BiLuCl6 (#5) by Meep, on r2SCAN with the gap of HSE06 → wire-grid extinction ratio at 193 nm 42.0 dB, wire-grid transmittance at 193 nm 29 %
Ni6Dy3CaP6O2 (#51) by Meep, on r2SCAN → wire-grid extinction ratio at 193 nm 40.6 dB, wire-grid transmittance at 193 nm 28 %
perovskite ScGdO3 by Meep, on r2SCAN with the gap of HSE06 → wire-grid extinction ratio at 193 nm 5.4 dB, wire-grid transmittance at 193 nm 55 %
PdMgO3 (#148) by Meep, on r2SCAN with the gap of HSE06 → wire-grid extinction ratio at 193 nm 17.9 dB, wire-grid transmittance at 193 nm 31 %